Simulation summary

formula, system, theory, shortest Ru(adsorbate)–Ru(surface) bond length [Å], closest C(ads)–Ru(surf) contact [Å], "r_max(Ru–C), adsorbate-internal bonds [Å]", maximum C–C bond distance in the adsorbate [Å], r(C–O) within the adsorbate [Å]
Ru(tmm)(CO) adsorbed on Ru(10-15), tmm: trimethylenemethane, rev-vdW-DF2, 2.53, 2.06, 2.13, 1.46, 1.19